DFT results

Mo4SSe7 (space group P3m1), -0.5% biaxial strain in the (0001) plane
functional: PET-OMat-S+D3(BJ) (machine-learned potential)
E(ε) − E(0): 0.655 meV per atom
avg. in-plane stress (+ = tension): -1.092 GPa

LiZn (space group Pm-3m)
functional: GGA-PBE
remark: doubtful
mean magnitude of the group velocity on the Fermi surface: 10.40 10⁵ m/s